At the GGA-PBEsol level, wolframite-type magnesium molybdate (001) (4.9 Å thick) shows a valence band maximum below the vacuum level of 7.74 eV.

At the LDA level, K$_{2}$SCl$_{4}$Br$_{2}$ (101) in I4/m, tetragonal (22.7 Å thick) shows a valence band maximum below the vacuum level of 6.45 eV.

At the HSE level, KNa$_{2}$P (110) in Fm-3m, cubic (5.1 Å thick) shows a valence band maximum below the vacuum level of 2.43 eV.

According to PBEsol+D3(BJ), a 2D form of InSe$_{3}$ in P1, triclinic (2-layer) (remark: doubtful) has a valence band maximum below the vacuum level of 4.83 eV.

According to HISS+SOC, AcLaS$_{4}$ (010) in Cm, monoclinic (12.9 Å thick) has a valence band maximum below the vacuum level of 5.42 eV.

At the HISS level, high-pressure orthorhombic iron tetraphosphide (110) (8.9 Å thick) shows a valence band maximum below the vacuum level of 6.31 eV.

At the r2SCAN+SOC level, In$_{2}$AlAs$_{2}$Sb (100) in I-4m2, tetragonal (4.3 Å thick) shows a valence band maximum below the vacuum level of 4.97 eV.

According to HISS, Ba$_{2}$Se$_{3}$ (010) in P-1, triclinic (14.7 Å thick) has a valence band maximum below the vacuum level of 4.17 eV.

According to GGA-PBEsol, Fr$_{2}$HgF$_{2}$Cl$_{2}$ (001) in I4/mmm, tetragonal (8.0 Å thick) has a valence band maximum below the vacuum level of 5.50 eV.

At the GGA-PBEsol level, Ba$_{2}$HfOS$_{3}$ (010) in Immm, orthorhombic (12.4 Å thick) shows a valence band maximum below the vacuum level of 4.29 eV.

According to PBEsol+D3(BJ), MgZnTe$_{2}$ (010) in Pna2$_{1}$, orthorhombic (17.7 Å thick) has a valence band maximum below the vacuum level of 5.50 eV.

At the WC level, magnesium boron nitride (0001) in P6$_{3}$/m, hexagonal (4.5 Å thick) shows a valence band maximum below the vacuum level of 4.83 eV.

According to HSE12, a 2D form of alpha-zirconium diiodide (4-layer) has a valence band maximum below the vacuum level of 4.42 eV.

At the GGA-PBEsol level, SrAu$_{2}$SnS$_{4}$ (010) in I222, orthorhombic (19.0 Å thick) shows a valence band maximum below the vacuum level of 5.25 eV.

At the HSE03 level, RbTiSe$_{2}$ (001) in C2/c, monoclinic (11.0 Å thick) shows a valence band maximum below the vacuum level of 4.64 eV.

According to GGA-PBEsol, K$_{2}$SnBr$_{4}$ (100) in C2/m, monoclinic (12.4 Å thick) has a valence band maximum below the vacuum level of 6.12 eV.

At the HISS level, the (110) face of sellaite (magnesium fluoride) (16.4 Å thick) shows a valence band maximum below the vacuum level of 11.40 eV.

At the HSE level, K$_{3}$OBr (100) in P4/mbm, tetragonal (10.9 Å thick) shows a valence band maximum below the vacuum level of 2.30 eV.

According to WC, KBiSSe (11-20) in R3m, rhombohedral (6.2 Å thick) has a valence band maximum below the vacuum level of 4.48 eV.

At the GGA-PBEsol level, MgCdZnS$_{3}$ (100) in Imm2, orthorhombic (7.9 Å thick) shows a valence band maximum below the vacuum level of 6.09 eV.

At the mBEEF level, GdTlTe$_{2}$ (11-20) in R-3m, rhombohedral (8.8 Å thick) shows a valence band maximum below the vacuum level of 4.97 eV.

According to PBEsol+D3, CsCdInP$_{2}$ (100) in C2/m, monoclinic (20.5 Å thick) has a valence band maximum below the vacuum level of 3.58 eV.

At the rVV10 level, a 2D form of SnGeIn$_{4}$Te$_{8}$ in C2/m, monoclinic (2-layer) shows a valence band maximum below the vacuum level of 5.21 eV.

At the HISS level, the (11-20) surface of KNCO in R3m (6.2 Å film) shows a valence band maximum below the vacuum level of 6.91 eV.

According to HSEsol, BeTl$_{2}$GeTe$_{4}$ (001) in I-42m, tetragonal (16.4 Å thick) has a valence band maximum below the vacuum level of 5.15 eV.

At the GGA-PBEsol level, La$_{2}$PdNiSb$_{2}$ (11-20) in P-6m2, hexagonal (9.0 Å thick) shows a valence band maximum below the vacuum level of 3.90 eV.

At the TASK level, SrCaGe (110) in F-43m, cubic (13.0 Å thick) shows a valence band maximum below the vacuum level of 2.81 eV.

At the HISS level, CsRb$_{2}$MgBr$_{5}$ (100) in Immm, orthorhombic (10.5 Å thick) shows a valence band maximum below the vacuum level of 6.45 eV.

According to LDA, a 2D form of SnZrO$_{3}$ in R-3, rhombohedral (2-layer) has a valence band maximum below the vacuum level of 5.22 eV.

According to LDA, a neutral vacancy on the P sublattice in a sheet of AuPS$_{2}$ (calculated in a cell of 32 atoms) (remark: doubtful) has a valence band maximum below the vacuum level of 5.62 eV.

According to r²SCAN, AlGeP (11-20) in P3m1, trigonal (9.8 Å thick) has a valence band maximum below the vacuum level of 5.23 eV.

At the r2SCAN+D3(BJ)-ATM level, a 2D form of Mo$_{2}$S$_{3}$Te in C2/m, monoclinic (1 layer thick) (remark: doubtful) shows a valence band maximum below the vacuum level of 5.13 eV.